At the a mean-field microkinetic model on rev-vdW-DF2 (worse than guessing on published processes) level, rhodium thermal ALD on Rh(111), metal precursor dicarbonyl(cyclopentadienyl)rhodium(I), co-reactant O₂ (doses: 10 Pa for 2 s then 100 Pa for 10 s, with 5 s purges) (remark: this model missed its lab check; the model has no sink for the precursor's carbon, so any that stays limits growth; no growth of Rh, with solid C favoured; that may be false, as this functional puts deposition too far uphill) shows a net Rh growth per cycle (100 °C) of 0.00 atoms/nm².

At the a mean-field microkinetic model on r²SCAN+rVV10//rev-vdW-DF2 (worse than guessing on published processes) level, plasma-free, thermal ALD of MnP-type RhSi on its own Si-terminated (011) face (indexed with b < a < c), dosing [RhCl(CO)₂]2 before Si₃H₈ (doses: 10 Pa for 2 s then 100 Pa for 10 s, with 5 s purges) (remark: this model missed its lab check; growth from the precursor alone may be false; the model has no sink for the precursor's carbon, so any that stays limits growth; some by-products' volatility is assumed; saturation is unsure, as dense layers rebuild the surface; self-limited growth, with solid SiC favoured) shows a net Rh growth per cycle (200 °C) of 1.0 atoms/nm² and a net Si growth per cycle (200 °C) of 1.4 atoms/nm².